We ran HSE06 on r2SCAN+rVV10 geometries on tetragonal-phase Hf0.5Zr0.5O2 with space group P42/nmc (lattice-matched to the polar phase's (011) plane under -2% biaxial strain, own minimum-energy orientation, cation disorder from a single Hf16Zr16O64 SQS) (remark: the same calculation in r2SCAN+rVV10 missed its lab check) and found that its ΔE vs. polar Pca21 film is 36.8 meV per formula unit. We ran DD-PBE0 on HSE06 geometries on a Sn-on-P substitution in GaP (charge +1, spin 1, about C3v symmetry, nucleus: P with 4 Ga at 2.34 to 2.38 Å, 3.88 Å from the atom with the most spin, mean of 6 alike) (remark: the ground state is unsure; the isotropic part lacks core polarization) and found that its ³¹P isotropic hyperfine interaction a_iso is 17.1 MHz and its ³¹P anisotropic hyperfine coupling constant b (A∥ = a + 2b) is 12.7 MHz. We ran r2SCAN+rVV10 on a gain peak (mostly the umbrella of CH3 bonded to Si) in the infrared difference spectrum (after less before, reacting groups only, field normal to the surface, 20 cm-1 line width) of the step N-H* + SiMe3(NMe2) → N-SiMe3* + HNMe2 on amorphous Si3N4 surface carrying 4.3 × 10¹⁴ NH2/cm² and 4.3 × 10¹⁴ NH/cm² (1.2 nm² per periodic cell) (remark: not checked against measurements; one small patch, and a learned potential made the glass; the product may have lower forms) and found that its gain in integrated IR intensity per cell, taken as that of one line of matching height is 15 km/mol. We ran r2SCAN on Sc-doped tetragonal (P42/nmc) Hf0.25Zr0.75O2 with Sc on 6.25% of cation sites and compensating vacancies on 1.56% of O sites (zero stress, one Zr23Hf7Sc2O63 special quasirandom structure (SQS)) (remark: the same calculation in r2SCAN+rVV10 missed its lab check) and found that its relative energy (polar Pca2_1 phase = 0) is 25.1 meV per formula unit. We ran r2SCAN on Rh interstitial migration in ZrSi2 (Cmcm) (lattice parameters ordered b > a > c) (remark: not checked against measurements) and found that its E_m along [100] is 3.19 eV, its migration barrier within the (010) plane is 3.22 eV, its upper bound on the migration barrier for three-dimensional diffusion is 5.60 eV and its solution energy at the highest saddle point, relative to bulk Rh is 1.77 eV. We ran LAK on r2SCAN geometries on an O atom (bonded to 3 Ga; 2.81 Å from the defect) at an O vacancy (charge 0; the missing O was bonded to 2 Ga and 1 Zn; nearest metals Ga at 1.7 Å, Zn at 1.9 Å, Ga at 2.9 Å, Ga at 3.0 Å and Ga at 3.6 Å) in a-GaZnO (Ga:Zn = 1:1) (remark: such values missed their lab check; a learned potential made the glass; includes a lasting rearrangement of the glass) and found that its NQCC C_Q for ¹⁷O is 5.30 MHz. When InAs (F-43m) (in tension along [210], other stresses relaxed) is calculated with r2SCAN, the true stress at 26.2% elongation is 9.93 GPa and the true stress at 27.5% elongation is 9.20 GPa. When the splitting of surface-bound HI into hydrogen and iodine adatoms on the (110) face of molybdenum already carrying 1.7 C6H6 per square nanometer (slab cell with a surface area of 1.75 nm²) is calculated with r2SCAN+rVV10//rev-vdW-DF2 (remark: the same calculation in rev-vdW-DF2 missed its lab check on clean surfaces' barriers; any barrier to entering the layer is left out), the transition-state energy relative to the gas-phase reactant is -0.95 eV. When hafnium interstitial in amorphous Ti47N33O20 (seeded in the largest open-volume sites and relaxed, site-averaged) is calculated with PBEsol on r2SCAN geometries (remark: the same calculation in r2SCAN missed its lab check; a learned potential made the glass; single hops understate the barrier to diffusion), the energy barrier of the most facile single hop is 1.64 eV and the insertion energy at the transition state of the easiest hop, with respect to bulk Hf is 0.61 eV. When an O atom (bonded to 2 Ga and 1 Zn; 3.67 Å from the defect) at interstitial H (charge +1; as a hydroxyl; nearest metals Ga at 2.4 Å, Ga at 2.4 Å, Ga at 2.5 Å, Ga at 2.9 Å and Zn at 3.1 Å) in amorphous Ga-Zn oxide (Ga:Zn = 5:1) is calculated with LAK on r2SCAN geometries (remark: such values missed their lab check; a learned potential made the glass), the NQCC C_Q for ¹⁷O is 5.84 MHz. We ran harmonic transition-state theory on RPBE//rev-vdW-DF2 on the reaction Ir(acac)3* → Ir(CH3C(O)CC(CH3)O)(acac)2* + H* on Ir(211) precovered with 4.4 Al per nm² (1.82 nm² cell, acac: acetylacetonate) (remark: may be too fast, as any rise to the separated fragments isn't counted; the reactant is unbound in this method, so this means little) and found that its log₁₀ of the forward rate constant k_f (s⁻¹) at 200 °C is 13.0, its log₁₀ of the forward rate constant k_f (s⁻¹) at 300 °C is 13.1 and its log₁₀ of the forward rate constant k_f (s⁻¹) at 400 °C is 13.1. We ran r2SCAN on LiTaO3 (R3c) (LiNbO3-type, equibiaxial tensile strain in the (11-20) plane, relaxed along the plane normal) (remark: not checked against measurements; in r2SCAN an instability sets in before the peak) and found that its theoretical strength σ_th under biaxial loading (first maximum of true stress vs. strain) is 17.0 GPa, its biaxial engineering strain ε_peak corresponding to the peak stress is 15.2 % and its ideal strength normalized by the biaxial modulus is 0.054. When a Fe interstitial in cubic diamond (C) (defect charge +2, carrier-phonon scattering not included) is calculated with PBEsol (partly with r2SCAN force constants) + T-matrix and Boltzmann transport (remark: the same calculation in r2SCAN missed its lab check on dopants that give free carriers; rough, as it's largely extrapolated to long waves; from a small supercell, whose images affect the defect strongly), the lattice thermal conductivity (LTC) with 1 × 10^21 defects/cm^3 at T = 300 K is 101 W/(m·K). When a 2-atom Sb cluster on Al(111) (lowest form found, unreacted with the surface) is calculated with PBEsol (remark: the same calculation in r2SCAN+rVV10 missed its lab check), the per-atom dissociation energy of the supported cluster into isolated adatoms is -0.13 eV, the dissociation energy for loss of one atom as an isolated adatom is -0.25 eV and the per-atom atomisation energy of the adsorbed cluster into gas-phase atoms, leaving the clean slab is 3.44 eV. When thermal ALD of cobalt films on Co(0001) from CoCl2, with Zn(C2H5)2 as the second reactant (doses: 10 Pa for 2 s then 100 Pa for 10 s, with 5 s purges) is calculated with a mean-field microkinetic model on optB88-vdW//rev-vdW-DF2 (worse than guessing on published processes) (remark: this model missed its lab check; growth may be false or begin too cold, as the functionals may put it too far downhill; saturation is unsure, as dense layers rebuild the surface; self-limited growth, with solid C favoured), the net per-cycle Co growth at 200 °C is 13 atoms/nm² and the net per-cycle Co growth at 300 °C is 0.33 atoms/nm². We ran r2SCAN on Au on Zr's site in amorphous ZrB2 (mean over sites) (remark: not checked against measurements; a learned potential made the glass; some hops differ from the host atom's; sites were chosen for an easy hop of the host's atom) and found that its attractive interaction energy with a neighbouring Zr vacancy (negative if repulsive) is 0.50 eV.